clean W(110), surface W atom (bonded to 10 W, and to Cl and Al of the adsorbate; 0.1 Å above the adsorbate-free surface's top heavy atom; one of 2 alike) beside reacted AlCl3 (split into AlCl (on W) and 2 × Cl (on W)), surface concentration Γ = 0.88 nm⁻² / PBEsol ΔSCF on r2SCAN+rVV10 geometries (remark: its lab check passed, but had no case like this; other products may be lower) / tungsten 4f7/2 electron binding energy below the Fermi level after calibration against a single experimental peak: 31.17 eV / ΔE_B(W 4f7/2) relative to the substrate line: -0.23 eV